According to rev-vdW-DF2, CHCHCHCHCCH* on N/Ti-terminated TiN(100) has a minimum adsorbate–surface C–Ti distance of 2.20 Å and a maximum C-C bond length within the adsorbate of 1.43 Å.